{"compound": "Sc7Pt3", "space_group": "P63mc", "method": "r2SCAN", "scandium 3d occupation number per atom": 1.8, "centre of gravity of the occupied Sc 3d states with respect to the Fermi energy [eV]": -1.78, "platinum 5d occupation number per atom": 9.0, "centre of gravity of the occupied Pt 5d states with respect to the Fermi energy [eV]": -4.00}
{"compound": "V5Cr6Mn", "space_group": "Cmmm", "method": "r2SCAN", "vanadium 3d occupation number per atom": 3.9, "centre of gravity of the occupied V 3d states with respect to the Fermi energy [eV]": -1.52, "chromium 3d occupation number per atom": 5.2, "centre of gravity of the occupied Cr 3d states with respect to the Fermi energy [eV]": -1.70, "manganese 3d occupation number per atom": 5.6, "centre of gravity of the occupied Mn 3d states with respect to the Fermi energy [eV]": -2.73}
{"compound": "Pr3CoGe2", "space_group": "Pnma", "method": "r2SCAN", "praseodymium 5d occupation number per atom": 2.2, "centre of gravity of the occupied Pr 5d states with respect to the Fermi energy [eV]": -1.84, "cobalt 3d occupation number per atom": 7.8, "centre of gravity of the occupied Co 3d states with respect to the Fermi energy [eV]": -2.02, "germanium 4s occupation number per atom": 1.4, "centre of gravity of the occupied Ge 4s states with respect to the Fermi energy [eV]": -8.25}
{"compound": "BaGe2Mg4Si", "space_group": "#123", "method": "r2SCAN", "silicon 3p occupation number per atom": 4.5, "centre of gravity of the occupied Si 3p states with respect to the Fermi energy [eV]": -2.62}
{"compound": "F9SrTl3Zn2", "space_group": "#164", "method": "r2SCAN", "thallium 6s occupation number per atom": 1.9, "VBM-referenced center of mass of the occupied Tl 6s partial DOS [eV]": -2.06, "thallium 6p occupation number per atom": 0.5, "VBM-referenced center of mass of the occupied Tl 6p partial DOS [eV]": -2.86, "zinc 3d occupation number per atom": 10, "VBM-referenced center of mass of the occupied Zn 3d partial DOS [eV]": -3.31}
{"compound": "atacamite-type Cd2ClH3O3", "method": "r2SCAN", "chlorine 3p occupation number per atom": 5.7, "VBM-referenced center of mass of the occupied Cl 3p partial DOS [eV]": -2.02}
{"compound": "C5H3ClCuN2O2", "space_group": "Pc", "method": "r2SCAN+rVV10", "copper 3d occupation number per atom": 9.3, "VBM-referenced center of mass of the occupied Cu 3d partial DOS [eV]": -2.12, "carbon 2p occupation number per atom": 2.2, "VBM-referenced center of mass of the occupied C 2p partial DOS [eV]": -5.70, "oxygen 2p occupation number per atom": 4.7, "VBM-referenced center of mass of the occupied O 2p partial DOS [eV]": -3.60}
{"compound": "Co3S2Sn2", "space_group": "#166", "method": "r2SCAN", "sulfur 3p occupation number per atom": 4.5, "centre of gravity of the occupied S 3p states with respect to the Fermi energy [eV]": -4.98}